Simulation summary

Al substituting for Mo at the coincidence interface of tetragonal MoSi2(110) with Ti-terminated TiN(111), substituting on the most open Mo site, one solute atom per 0.71 nm², matched at 4:9 surface cells, rotated by 0.1°, TiN strained by 0.9% and 0.6% / r2SCAN (remark: not checked against measurements; an idealized interface, with no sites tried inside the TiN) / E$_{seg}$ relative to a substitutional site in bulk MoSi$_{2}$ (negative if bound): -2.45 eV
Mo-site Al at the symmetric tilt grain boundary with (114) boundary plane and [1-10] tilt axis in C11b MoSi$_{2}$, solute swapped for a Mo atom 0.5 Å from the plane of the boundary, one per 0.81 nm² of boundary area / r2SCAN (remark: not checked against measurements) / E$_{seg}$ relative to a substitutional site in bulk MoSi$_{2}$ (negative if bound): -1.69 eV
Mo in place of Si at the MoSi$_{2}$(110) (tetragonal) / TaN(0001) (WC-type, N-terminated) coincidence interface, interface area per antisite atom 0.71 nm², commensurate at 4:9 surface cells, 0.1° twist, TaN strains 2.8% / 2.5% / r2SCAN (remark: not checked against measurements; an idealized interface, with no sites tried inside the TaN) / E$_{seg}$ at the most stable segregation site, relative to a substitutional site in bulk MoSi$_{2}$ (negative if bound): -3.30 eV
Mo substituting for Si at the coincidence interface of tetragonal MoSi2(110) with bcc Ta(110), substituting for Si 1.2 Å from the interface plane, one antisite atom per 1.06 nm², matched at 3:7 surface cells, rotated by 24.7°, Ta strained by 1.4% and -3.1% / r2SCAN (remark: not checked against measurements; an idealized interface, with no sites tried inside the Ta) / E$_{seg}$ relative to a substitutional site in bulk MoSi$_{2}$ (negative if bound): -1.87 eV
Cl substituting for Mo at the coincidence interface of tetragonal MoSi2(110) with β-Si3N4(0001), area per solute 0.53 nm², supercell with 3:1 surface cells, rotation angle 29.9°, in-plane strains in Si$_{3}$N$_{4}$ of 3.1% and 2.8% / RPBE (remark: not checked against measurements; an idealized interface, with no sites tried inside the Si3N4) / E$_{seg}$ at the most stable segregation site, relative to a substitutional site in bulk MoSi$_{2}$ (negative if bound): -5.33 eV
Si substituting for Mo at the coincidence interface of tetragonal MoSi2(110) with Si-terminated 3C-SiC(111), substituting on the most open Mo site, one antisite atom per 0.71 nm², matched at 4:9 surface cells, rotated by 0.1°, SiC strained by -2% and -2.3% / r2SCAN (remark: not checked against measurements; an idealized interface, with no sites tried inside the SiC) / E$_{seg}$ relative to a substitutional site in bulk MoSi$_{2}$ (negative if bound): -3.78 eV